monoclinic zirconia, Ir substitutional on Zr (Ir_{Zr}), total magnetic moment 1 μB for q = -2 and 0 μB for q = -3 / hybrid DFT (HSE06) (remark: one charge is never the lowest (negative U); such values missed their lab check) / relaxation energy (charge -2, from the geometry of charge -3): 0.86 eV / Huang Rhys factor (charge -2, from the geometry of charge -3): 24 / effective phonon energy (charge -2, along the -2/-3 configuration coordinate): 29 meV / relaxation energy (charge -3, from the geometry of charge -2): 0.89 eV / Huang Rhys factor (charge -3, from the geometry of charge -2): 22 / effective phonon energy (charge -3, along the -2/-3 configuration coordinate): 32 meV
wz-GaN:Mg,Ti with 8.33% Mg and 8.33% Ti as percentages of all cation sites, (0001) film, in-plane biaxial strain +2%, a single quasi-random Ga₄₀Mg₄Ti₄N₄₈ configuration, best (lowest) unconstrained path found for reversing P in 48 f.u. / DFT-PBEsol (remark: not checked against measurements) / switching barrier: 86.7 meV per formula unit
O interstitial near the amorphous Al₂O₃/amorphous InGa₃Zn₂O₈ interface, interface 1, depth 3.6 Å into a-Al₂O₃, CN(Al) = 1 and CN(O) = 1 for charge +1, CN(Al) = 4 for charge -2 / hybrid DFT (HSE06) (remark: one site in one model) / net spin moment (charge state 0): 0.00 μB / length of the O atom's shortest bond, to O (charge state 0): 1.446 Å / intrinsic atomic orbital (IAO) charge of the O atom (charge state 0): -0.43 e
BAs (F-43m) with Si on 6.25% of the As sites (2.3×10²¹ cm⁻³), periodic array of neutral dopants, at the undoped r2SCAN lattice, no spin-orbit coupling / HSE06 on r²SCAN geometries (remark: this method missed its lab check) / optical effective mass of the holes: 0.381 m_e / unscreened plasma energy: 2.87 eV
H/Si(100)-(2×1) at 1 ML coverage (one H on each dimerized Si), band of the antisymmetric C-H stretch of CH3 bonded to C (12 modes per cell) at the reacting site after the step Si-H* + Mo(NtBu)2(NMe2)2 → Si-Mo(NtBu)2(NMe2)* + HNMe2, cell area 1.2 nm² / DFT-PBEsol (remark: not checked against measurements; the product may have lower forms) / infrared intensity (per cell, field normal to the surface): 24 km/mol
A-lanthanum oxide, Al-H pair (Al_{La}–Hᵢ), charge 0, spin 1/2, about C1 symmetry, nucleus: La with 7 O at 2.33 to 2.75 Å, 3.86 Å from the atom with the most spin / DD-PBE0 on HSE06 geometries (remark: this charge is never the stable one; the cell is far too small for this state; the isotropic part lacks core polarization) / isotropic ¹³⁹La hyperfine coupling a: 23.4 MHz / axial ¹³⁹La hyperfine coupling b (A∥ = a + 2b): -0.36 MHz
Ga₂O₃ (amorphous), one Kr atom, most favorable site in one cell, center to nearest glass atom 2.38 Å before insertion, shortest contact after insertion 2.68 Å for Kr–O, no thermal motion / r²SCAN+rVV10 (remark: a learned potential made the glass) / harmonic wavenumber of the guest with the glass held still (highest mode): 150 cm-1 / harmonic wavenumber of the guest with the glass held still (2nd highest mode): 130 cm-1 / harmonic wavenumber of the guest with the glass held still (3rd highest mode): 130 cm-1
otherwise clean InAs(001)-β2(2×4) surface, reaction H* → H(g) (desorption of a radical) at a surface In atom at the trench's edge, adjacent to a bare arsenic site, in-plane cell area 2.96 nm² / r²SCAN+rVV10 (remark: not checked against measurements) / desorption energy: 1.61 eV
amorphous In-Ga-Zn-O (In:Ga:Zn = 1:3:6), Ga atom (bonded to 4 O; 3.80 Å from the defect) at interstitial H (charge -1; as H on metal; nearest metals Zn at 1.6 Å, Zn at 1.8 Å, Zn at 2.6 Å, Ga at 2.9 Å and Ga at 3.4 Å) / DFT (r2SCAN) (remark: such values missed their lab check; a learned potential made the glass; usually not the lowest form at this charge; includes a lasting rearrangement of the glass) / quadrupole coupling C_Q of ⁷¹Ga: 13.9 MHz / field-gradient asymmetry η: 0.59
Zn on 1L 1T-HfS₂ (one adsorbed atom), unreacted on the surface / HSE06+D3(BJ)//r²SCAN+rVV10 (remark: the same calculation in r2SCAN+rVV10 missed its lab check) / binding energy against the free atom (positive if bound): 0.38 eV
reaction Ru(EtCp)2* + H* → Ru(EtCp)* + EtCpH* on Ru(10-15) precovered with 11.8 H per nm², 1.69 nm² cell, EtCpH: 1-ethylcyclopentadiene / harmonic transition-state theory on RPBE//rev-vdW-DF2 (remark: an adsorbate's ring lies on the surface, and has nearly left its metal; an adsorbed state may be short-lived; the barrier may be too low, as DFT didn't follow the whole path; DFT didn't follow the whole path; may be too fast, as any rise to the separated fragments isn't counted) / log10 of the forward rate constant in s⁻¹ (200 °C, per site at unit coverages): 1.7 / log10 of the forward rate constant in s⁻¹ (300 °C, per site at unit coverages): 3.7 / log10 of the forward rate constant in s⁻¹ (400 °C, per site at unit coverages): 5.2
reduced-density amorphous InGaZnO₄ (ρ = 5.24 g cm⁻³), O atom (neighbours Ga at 1.93 Å (which has 5 O), Ga at 1.97 Å (4 O), Zn at 2.05 Å (5 O), In at 2.19 Å (5 O)), melt-quench model no. 1, without defects, 1 eV smearing, energy calibration from the experimental ZnO peak position / r²SCAN with a full core hole (remark: not checked against measurements; a learned potential made the glass) / peak cross-section of the O K-edge absorption (1st of 2 peaks): 1.01 Mb / peak cross-section of the O K-edge absorption (2nd of 2 peaks): 1.52 Mb
WSi2 (space group I4/mmm), interstitial Cl, most stable site, Cl next to 2 W and 6 Si, Cl taken from HCl with release of H2 / DFT (r2SCAN) (remark: not checked against measurements) / solution energy (without zero-point energy): 9.86 eV / solution energy (with zero-point energy): 9.88 eV
ruthenium monosilicide (space group No. 221), Os at an interstitial site (Osᵢ) / RPBE on r²SCAN geometries (remark: not checked against measurements; it pushes an atom of Ru off its site) / solution energy (against bulk Os): 7.25 eV
rutile (titanium dioxide), Mo substitutional on Ti (Mo_{Ti}), charge 0, spin 1, about C2h symmetry, nucleus: Ti with 6 O at 1.89 to 2.00 Å, 2.97 Å from the atom with the most spin, mean of 2 alike / DD-PBE0 on HSE06 geometries / net spin on the atom (in its Voronoi cell): 0.035 electrons
water-induced W–O bond scission in aqueous WO₂(OH)-OWO₂OH (a molecular model of WO₃), cluster-continuum, 1 added explicit waters, pure H2O, hydrolysis path / ωB97M-V/SMD//B3LYP-D4 (remark: this method missed its lab check; the change with temperature is unreliable; the metal has fewer neighbors than in many solids, so may react far more easily than its film; the metal may hold too few waters; ωB97M-V's barriers on metals are below measured ones; forms with a further bridge, which can be much lower, were left out) / Gibbs energy barrier at 80 °C (largest rise from the reactants or any minimum reached first): 35.4 kJ/mol / log10 of the Eyring rate per bond in s⁻¹ (80 °C, in pure water): 7.6 / Gibbs energy barrier at 160 °C (largest rise from the reactants or any minimum reached first): 37.5 kJ/mol / log10 of the Eyring rate per bond in s⁻¹ (160 °C, in pure water): 8.4
zincblende silicon carbide, Re substitutional on Si (Re_{Si}), defect charge +1, spin moment 2 μ_B, concentration 1·10²⁰ cm⁻³, RTA solution at T = 300 K, neglecting scattering by free electrons and holes / PBEsol (partly with r²SCAN force constants) + T-matrix and Boltzmann transport (remark: the same calculation in r2SCAN missed its lab check on dopants that give free carriers; the defect's scattering is probably a little low; leaves out scattering by the defect's spin or reorientation) / phonon frequency (below which 50% of the heat is carried): 6.2 THz / phonon mean free path (below which 50% of the heat is carried): 83 nm
interstitial H in amorphous In-Ga-Mg-O with an In:Ga:Mg atomic ratio of 1:1:1 / DFT (r2SCAN) (remark: a learned potential made the glass; not checked against measurements; leaves out levels buried in the valence band; some of its traps are shallow in r2SCAN, and may ionise in a larger cell) / standard deviation over sites of the filled Kohn-Sham defect level (charge -1, as a hydroxyl beside two trapped electrons): 0.41 eV
polar Pca2₁ phase of HfO₂ with 3.12 cat.% Al and H on 1.56% of anion sites, fully relaxed, single Hf₃₁AlO₆₃H SQS / DFT (r2SCAN) (remark: not checked against measurements) / Hill bulk modulus: 212 GPa / Hill shear modulus: 113 GPa
Zn₃MgSe₄ (space group No. 215), Ru substitutional on Mg (Ru_{Mg}), chemically ordered alloy / DD-RSH-CAM / distance from the Ru atom to its nearest neighbour, Se (charge +2): 2.35 Å / displacement of the Ru atom from the lattice site (charge +2): 0.02 Å / distance from the Ru atom to its nearest neighbour, Se (charge +1): 2.40 Å / displacement of the Ru atom from the lattice site (charge +1): 0.14 Å / distance from the Ru atom to its nearest neighbour, Se (charge 0): 2.57 Å / displacement of the Ru atom from the lattice site (charge 0): 0.00 Å
individual Pt adatom at the Au(111) B-step with triangular microfacets / DFT-PBEsol (remark: the adatom is metastable, as it's lower once it enters or rearranges the surface) / energy at the step's foot relative to the terrace: -1.062 eV
clean Mo(110), band of the rock of CH3 bonded to three Mo (the higher in wavenumber of 2 such; one mode per cell) at the reacting site after the step InMe3 → InMe2* + Me*, cell area 1.1 nm² / rev-vdW-DF2 (remark: not checked against measurements; the product may have lower forms) / infrared intensity (per cell, field normal to the surface): 0.0 km/mol
fluorinated monoclinic HfO2(-111), with 18.3 F per nm², intact adsorbed dicobalt hexacarbonyl tert-butylacetylene, coverage 0.76 per nm² / r²SCAN on r²SCAN+rVV10 geometries (remark: the surface is metastable, as it has a lower form; a bond of the surface opens) / shift of the vacuum level by the adsorbate (relative to the adsorbate-free surface): -0.99 eV
amorphous gallium zinc oxide with an atomic Ga:Zn ratio of 1:2, O atom (neighbours Zn at 1.93 Å (which has 4 O), Zn at 2.01 Å (4 O), Zn at 2.03 Å (4 O), Zn at 2.27 Å (4 O)), melt-quench model no. 1, without defects, 1 eV smearing, energy calibration from the experimental ZnO peak position / r²SCAN with a full core hole (remark: such values missed their lab check; a learned potential made the glass) / onset of the O K-edge absorption (where the cross-section reaches 0.25 Mb): 531.68 eV / centroid of the O K-edge absorption (over 528 to 548 eV): 538.13 eV / peak energy of the O K-edge absorption (1st of 2 peaks): 533.8 eV / peak energy of the O K-edge absorption (2nd of 2 peaks): 537.0 eV
β-Si₃N₄(101̄0) with NH₂ and NH coverages of 4.5 and 4.5 nm⁻², band of the twist of NH2 bonded to Hf and Si (mixed with the wag of NH2 bonded to Hf and Si; one mode per cell) at the reacting site after the step N-H* + HfCl4 → N-HfCl3* + HCl, cell area 1.3 nm² / rev-vdW-DF2 (remark: not checked against measurements; the product may have lower forms) / infrared intensity (per cell, field normal to the surface): 22 km/mol
atomic H adsorbed on Al-terminated θ-CuAl2(001) precovered with 21.9 H per nm², surface cell area 1.46 nm² / optB88-vdW//rev-vdW-DF2 (remark: the same calculation in rev-vdW-DF2 missed its lab check on clean surfaces; the surface itself rearranges) / formation energy (against H2(g)): 0.31 eV / change in adsorption energy from the clean surface (positive if weaker): 0.45 eV
As on Si's site near the interface of SiO2 on Si0.75Ge0.25(001) strained to Si, 1.2 Å into the amorphous SiO2 from interface 1, at a site bonded to 4 O / TASK (remark: one site in one model; includes a wider rearrangement of the stack; the same calculation in HSE06 missed its lab check) / transition level above valence band of Si0.75Ge0.25 (+1/0): 0.09 eV
Rh(acac)(CO)₂/H₂ thermal ALD process for Rh on Rh(100), doses: 10 Pa for 2 s then 100 Pa for 10 s, with 5 s purges, acac: acetylacetonate / a mean-field microkinetic model on r²SCAN+rVV10//rev-vdW-DF2 (worse than guessing on published processes) (remark: this model missed its lab check; the model has no sink for the precursor's carbon, so any that stays limits growth; saturation is unsure, as dense layers rebuild the surface; self-limited growth) / net Rh growth per cycle (200 °C): 1.7 atoms/nm² / net Rh growth per cycle (300 °C): 2.4 atoms/nm² / net Rh growth per cycle (400 °C): 2.4 atoms/nm²
amorphous In-Ga-Zn-O (In:Ga:Zn = 1:1:2), O atom (bonded to 1 Ga and 2 Zn; to 2 Ga and 1 Zn without the defect; 3.57 Å from the defect) at an O vacancy with one H 2.1 Å away (charge -1; as H on metal; the missing O was bonded to 2 Ga and 1 Zn; the metals nearest to the vacant site are Ga at 1.4 Å, Ga at 1.4 Å, Zn at 2.1 Å, In at 3.1 Å and Zn at 3.1 Å) / HSE06 on r²SCAN geometries (remark: such values missed their lab check; a learned potential made the glass; metals trap two of the electrons, and in HSE06 such forms are almost never as stable as charge +1; the sign means little, as η is near 1) / quadrupole coupling C_Q of ¹⁷O: -4.67 MHz
wurtzite aluminum nitride, B-N pair (B_{Al}–Nᵢ), charge -1, Cs symmetry, local vibrational mode: the highest of 3, shared by the defect's N and B / HSE06 at r²SCAN's lattice / harmonic wavenumber: 1235 cm-1
wz-AlN:Ca,Sn with 16.7% Ca and 16.7% Sn as percentages of all cation sites, stress-free, single Al₃₂Ca₈Sn₈N₄₈ special quasirandom structure, collective polarization reversal through the hexagonal-BN-like intermediate / DFT-PBEsol (remark: not checked against measurements) / switching barrier: 210.8 meV per formula unit / energy of the reversed state relative to the start, with the dopants left in place: -12.3 meV per formula unit / spontaneous polarization (half the charge switched along c): 119.5 μC/cm²
fluorinated w-ZnO(101̄0) (11.9 F/nm²), ligand transfer F* + BCl3 → Cl* + BFCl2, which hands Cl to a top Zn atom (originally bonded to 4 F and 1 O), 1.34 nm² surface cell / r²SCAN+rVV10 (remark: not checked against measurements; the surface is metastable, as it has a lower form) / energy of the most strongly bound state found (relative to the separated reactants): -2.16 eV / reaction energy (from the most strongly bound state found to the separated products): 1.01 eV